tetragonal Cu2BiInSe4 in I-42m, #121, Ti_Bi defect, 1 of 4 replaced; HSE06+SOC; total spin magnetic moment of the cell 1.001 Bohr magnetons; highest spin moment of any atom 0.874 Bohr magnetons; magnitude of the largest atomic orbital magnetic moment 0.009 Bohr magnetons